Simulation summary

At the HSE12s level, stannite copper cadmium tin selenide (remark: doubtful) shows a theoretical largest gap near E_F of 0.820 eV. Experimentally, it has a band gap of 0.96 eV (tetragonal). According to DFT-HSE06, a P dopant on a S site (next to 1 Li) in K2Li2ThS4 [C2/m, monoclinic] (1 in 16) has a theoretical largest gap near E_F of 1.624 eV, a theoretical electronic gap between occupied and empty levels of 1.146 eV, a total magnetization of the cell of 1 μ_B and a maximum local spin moment of 0.516 μ_B. At the DFT-HSE06 level, LaAlB2O6 [R-3, rhombohedral] shows a theoretical largest gap near E_F of 7.114 eV and a theoretical electronic gap between occupied and empty levels of 7.114 eV. According to DD-r2SCANH, a neutral vacant Se site (next to 2 Al and 1 P) in AlPSe3 [C2/m, monoclinic] (30-atom cell) (remark: doubtful: a hybrid seldom loses a moment, so this one has probably kept a false state from its start) has a theoretical largest gap near E_F of 0.800 eV, a total magnetization of the cell of 0.000 μ_B and a maximum local spin moment of 0.340 μ_B. At the HISS level, a neutral vacant Se site (site 2 of 4) in MgHgSe2 [P1, triclinic] (32-atom cell) shows a theoretical largest gap near E_F of 2.216 eV and a theoretical electronic gap between occupied and empty levels of 2.216 eV. At the DFT-PBEsol level, Ti3GeO8 [Cmmm] shows a theoretical largest gap near E_F of 1.496 eV and a theoretical electronic gap between occupied and empty levels of 1.496 eV. According to HISS, CaBi2ZrO6 [R3] has a theoretical largest gap near E_F of 5.019 eV and a theoretical electronic gap between occupied and empty levels of 5.019 eV. At the HISS level, Ba2InSbSe5 [P21, monoclinic] shows a theoretical largest gap near E_F of 1.801 eV and a theoretical electronic gap between occupied and empty levels of 1.801 eV. When Ba2InSbSe5 (orthorhombic) is measured, the band gap is 1.92 eV.